First-principles data

Compound & Space group & Method & Result \\
\hline
wurtzite-derived Zn2SbN3 & Cmc21 & HSE06 & volume 12.9 Å³/atom \\
Ca$_5$Hg$_3$ & I4/mcm & PBE & density ρ 5.31 g cm⁻³; E$_{hull}$ (compound itself excluded from the hull) 10 meV/atom; cohesive energy E$_c$ 1.70 eV per atom; density of states at the Fermi level 0.90 per eV per atom \\
Cs$_2$PbCrCl$_6$ & C2/c & PBEsol+DMFT at 600 K, paramagnetic & largest long-lived local moment along one axis in paramagnetic DMFT 3.9 Bohr magnetons \\
GdOs$_4$B$_4$ & P4$_2$/n & r2SCAN & density ρ 14.07 g cm⁻³; E$_{hull}$ (compound itself excluded from the hull) -20 meV/atom; cohesive energy E$_c$ 7.23 eV per atom; density of states at the Fermi level 0.57 per eV per atom \\